Computed values

[r2SCAN] LiBaB3S6 (Cc) (remark: signs depend on the cell's orientation): piezoelectric constant e31 = -0.11 C m⁻², piezoelectric constant e32 = -0.04 C m⁻², piezoelectric constant e33 = -0.06 C m⁻², piezoelectric constant e35 = 0.00 C m⁻²
[r2SCAN+U and HSE06] Zn2MnSbO6 (P1) (remark: signs depend on the cell's orientation): piezoelectric constant e31 = 0.58 C m⁻², piezoelectric constant e32 = 0.32 C m⁻², piezoelectric constant e33 = -0.55 C m⁻², piezoelectric constant e34 = -0.31 C m⁻², piezoelectric constant e35 = 0.04 C m⁻², piezoelectric constant e36 = -0.05 C m⁻²
[r2SCAN] BaLaZnNbO6 (P1) (remark: signs depend on the cell's orientation): piezoelectric constant e11 = 0.05 C m⁻², piezoelectric constant e12 = -0.35 C m⁻², piezoelectric constant e13 = 0.43 C m⁻², piezoelectric constant e14 = -0.11 C m⁻², piezoelectric constant e15 = -0.26 C m⁻², piezoelectric constant e16 = 0.03 C m⁻²
[r2SCAN+U and HSE06] langasite-type Sr3Fe3SbSi2O14 (remark: signs depend on the cell's orientation): piezoelectric constant e11 = -0.52 C m⁻², piezoelectric constant e14 = -0.01 C m⁻²
[r2SCAN] Y6Al2SiS14 (P3) (remark: signs depend on the cell's orientation): piezoelectric constant e11 = -0.03 C m⁻², piezoelectric constant e14 = -0.01 C m⁻², piezoelectric constant e15 = -0.16 C m⁻², piezoelectric constant e22 = -0.04 C m⁻², piezoelectric constant e31 = -0.37 C m⁻², piezoelectric constant e33 = 1.65 C m⁻²
[r2SCAN and HSE06] Er2Cu2O5 (Pna21) (remark: signs depend on the cell's orientation): piezoelectric constant e15 = 0.00 C m⁻², piezoelectric constant e24 = -0.01 C m⁻², piezoelectric constant e31 = 0.16 C m⁻², piezoelectric constant e32 = 0.08 C m⁻², piezoelectric constant e33 = 0.08 C m⁻²
[r2SCAN+rVV10 and r2SCAN] K3BiS3 (P2_13) (remark: signs depend on the cell's orientation): piezoelectric constant e14 = 0.04 C m⁻²
[r2SCAN+rVV10 and r2SCAN] In2Te5(I) (Cc) (remark: signs depend on the cell's orientation): piezoelectric constant e11 = 2.10 C m⁻², piezoelectric constant e12 = 0.01 C m⁻², piezoelectric constant e13 = -0.16 C m⁻², piezoelectric constant e15 = -0.92 C m⁻², piezoelectric constant e24 = -0.06 C m⁻², piezoelectric constant e26 = -0.05 C m⁻²
[r2SCAN+rVV10 and r2SCAN] Sr14Sn3As12 (R3) (remark: signs depend on the cell's orientation): piezoelectric constant e11 = 0.04 C m⁻², piezoelectric constant e14 = -0.01 C m⁻², piezoelectric constant e15 = -0.11 C m⁻², piezoelectric constant e22 = 0.14 C m⁻², piezoelectric constant e31 = -0.02 C m⁻², piezoelectric constant e33 = -0.52 C m⁻²
[r2SCAN+rVV10 and r2SCAN] Hg2CdS3 (Cc) (remark: signs depend on the cell's orientation): piezoelectric constant e11 = 0.47 C m⁻², piezoelectric constant e12 = -0.49 C m⁻², piezoelectric constant e13 = 0.02 C m⁻², piezoelectric constant e15 = 0.34 C m⁻², piezoelectric constant e24 = 0.34 C m⁻², piezoelectric constant e26 = -0.46 C m⁻²
[r2SCAN+rVV10 and HSE06] Mg4MnTe4Se (I-4) (remark: signs depend on the cell's orientation): piezoelectric constant e14 = 0.12 C m⁻², piezoelectric constant e15 = 0.09 C m⁻², piezoelectric constant e31 = 0.09 C m⁻², piezoelectric constant e36 = 0.12 C m⁻²
[r2SCAN] Rb2Ca2Si3O9 (Pc) (remark: signs depend on the cell's orientation): piezoelectric constant e31 = 0.14 C m⁻², piezoelectric constant e32 = -0.11 C m⁻², piezoelectric constant e33 = 0.02 C m⁻², piezoelectric constant e35 = -0.09 C m⁻²
[r2SCAN+rVV10 and r2SCAN] MgGa2Te4 (I-42m) (remark: signs depend on the cell's orientation): piezoelectric constant e14 = -0.09 C m⁻², piezoelectric constant e36 = -0.14 C m⁻²
[r2SCAN] Cu4In3AlSe8 (P1) (remark: signs depend on the cell's orientation): piezoelectric constant e11 = 0.00 C m⁻², piezoelectric constant e12 = -0.08 C m⁻², piezoelectric constant e13 = 0.08 C m⁻², piezoelectric constant e14 = -0.06 C m⁻², piezoelectric constant e15 = 0.00 C m⁻², piezoelectric constant e16 = -0.01 C m⁻²
[r2SCAN+rVV10 and r2SCAN] CdSnAsP (Cc) (remark: signs depend on the cell's orientation): piezoelectric constant e31 = 0.03 C m⁻², piezoelectric constant e32 = -0.01 C m⁻², piezoelectric constant e33 = 0.01 C m⁻², piezoelectric constant e35 = 0.01 C m⁻²
[r2SCAN+rVV10 and r2SCAN] GaAlTe3 (Cc) (remark: signs depend on the cell's orientation): piezoelectric constant e11 = 0.12 C m⁻², piezoelectric constant e12 = -0.09 C m⁻², piezoelectric constant e13 = 0.02 C m⁻², piezoelectric constant e15 = 0.06 C m⁻², piezoelectric constant e24 = -0.07 C m⁻², piezoelectric constant e26 = -0.03 C m⁻²
[r2SCAN and PBEsol+U] BiRuO4 (Pc) (remark: signs depend on the cell's orientation): piezoelectric constant e31 = 1.54 C m⁻², piezoelectric constant e32 = 0.45 C m⁻², piezoelectric constant e33 = 0.10 C m⁻², piezoelectric constant e35 = -0.84 C m⁻²
[r2SCAN+rVV10 and r2SCAN] C8H6CdClN3O3S (P21) (remark: signs depend on the cell's orientation): piezoelectric constant e14 = 0.04 C m⁻², piezoelectric constant e16 = -0.01 C m⁻², piezoelectric constant e21 = 0.07 C m⁻², piezoelectric constant e22 = 0.08 C m⁻², piezoelectric constant e23 = 0.09 C m⁻², piezoelectric constant e25 = -0.01 C m⁻²
[r2SCAN] GaAl2P3 (Cc) (remark: signs depend on the cell's orientation): piezoelectric constant e11 = -0.03 C m⁻², piezoelectric constant e12 = 0.03 C m⁻², piezoelectric constant e13 = 0.00 C m⁻², piezoelectric constant e15 = -0.03 C m⁻², piezoelectric constant e24 = -0.02 C m⁻², piezoelectric constant e26 = 0.04 C m⁻²
[r2SCAN+U and HSE06] MnTiSnO6 (P4_2nm) (remark: signs depend on the cell's orientation): piezoelectric constant e15 = -0.16 C m⁻², piezoelectric constant e31 = -0.10 C m⁻², piezoelectric constant e33 = -0.02 C m⁻²
[r2SCAN] magnesium zirconate (R3c) (remark: signs depend on the cell's orientation): piezoelectric constant e15 = 0.68 C m⁻², piezoelectric constant e22 = 0.40 C m⁻², piezoelectric constant e31 = -0.61 C m⁻², piezoelectric constant e33 = -0.55 C m⁻²
[r2SCAN] Sr2La2MgTi3O12 (P1) (remark: signs depend on the cell's orientation): piezoelectric constant e21 = 0.80 C m⁻², piezoelectric constant e22 = -1.18 C m⁻², piezoelectric constant e23 = -0.35 C m⁻², piezoelectric constant e24 = 0.03 C m⁻², piezoelectric constant e25 = 0.06 C m⁻², piezoelectric constant e26 = -2.47 C m⁻²
[r2SCAN] Nb3O7F (Cm) (remark: signs depend on the cell's orientation): piezoelectric constant e31 = -0.17 C m⁻², piezoelectric constant e32 = -0.23 C m⁻², piezoelectric constant e33 = 1.82 C m⁻², piezoelectric constant e35 = 0.00 C m⁻²
[r2SCAN+rVV10 and r2SCAN] platinum dioxide (P6_3mc) (remark: signs depend on the cell's orientation): piezoelectric constant e15 = 0.11 C m⁻², piezoelectric constant e31 = 0.03 C m⁻², piezoelectric constant e33 = -0.04 C m⁻²